When Zr2PdSb3 [P-4m2, tetragonal] ((001)-plane biaxial strain: +3%) is calculated with MS-B86bl, the average volume per atom is 22.9 Å³ per atom. We ran r2SCAN meta-GGA on Cu2InAlSe3S [P1] and found that its average volume per atom is 22.2 Å³ per atom. When Mg2SeTe [P4/mmm, tetragonal] ([100], [001] shear strain component = +1.12%) is calculated with MS2, the strain energy E_s is 0.340 meV atom⁻¹ and the τ_shear is 0.415 GPa. When Ag2Si [R-3m, rhombohedral] is calculated with MACE-MPA-0 (machine-learned potential), the c44 is 11.33 GPa, the Poisson's ratio (Voigt–Reuss–Hill average) is 0.403, the polycrystalline longitudinal sound velocity is 3.705 km s⁻¹, the polycrystalline transverse sound velocity is 1.494 km s⁻¹ and the elastic-constant Debye temperature T_D is 193.2 K. We ran r2SCAN meta-GGA on Ba2CN2BrCl [Cm, monoclinic] and found that its ε_s is 7.8. We ran HSE06 hybrid DFT on PdAgO2 [Pmmm, orthorhombic] ((001)-plane biaxial strain: +1%) and found that its average volume per atom is 13.7 Å³ per atom. We ran MACE-MPA-0 (machine-learned potential) on Sc3Sb2S [P-3m1, trigonal] and found that its B_0 is 67 GPa. When Pb6SSe5 [C2/m, monoclinic] is calculated with DFT (PBEsol), the unit-cell parameter a is 7.434 Å, the b lattice parameter is 12.88 Å, the cell length c is 7.436 Å, the ρ is 8.263 g/cm3, the mean nearest-neighbour (NN) spacing is 3.003 Å and the angle β between the conventional lattice vectors a and c is 109.5 °. We ran r2SCAN meta-GGA on K4SeSO6 [P3m1, trigonal] ((0001)-plane biaxial strain: -1%) and found that its strain energy E_s is 0.734 meV atom⁻¹ and its avg. in-plane stress (+ = tension) is -0.637 GPa. We ran HSE06 hybrid DFT on MgZn8 [I4/mmm, tetragonal] and found that its mean density of states in a window of roughly ±0.2 eV centred on E_F is 0.276 states/eV per atom. We ran DFT (PBEsol) on Pt2CdCu [P4mm, tetragonal] (in the Pt2AuCu lattice) and found that its in-plane ρλ product is 7.295 10⁻¹⁶ Ω m² and its ρ_0λ along c is 12.05 10⁻¹⁶ Ω m². When InAlCl6 [C2, monoclinic] ((001)-plane biaxial strain: +0.5%) is calculated with r2SCAN+D3(BJ), the lowest zone-centre optic mode frequency (negative when imaginary) is 83.77 1/cm. When Cd6S3Se2Te [P-4m2] is calculated with DFT (PBEsol) (remark: without LO-TO splitting), the maximum zone-center phonon frequency (no LO-TO splitting) is 268 1/cm. When Ti3Fe2Zn [P4/mmm] (at 5 GPa) is calculated with HSE06 hybrid DFT, the mean density of states in a window of roughly ±0.2 eV centred on E_F is 0.163 states/eV per atom. We ran r2SCAN meta-GGA on ScCu4Ga [Cmmm, orthorhombic] and found that its total EPC strength λ is 0.417 and its electron mean free path at 300 K is 7.139 nm. When TaTiSi2 [Pmn21, orthorhombic] is calculated with r2SCAN meta-GGA, the mean density of states in a window of roughly ±0.2 eV centred on E_F is 0.476 states/eV per atom.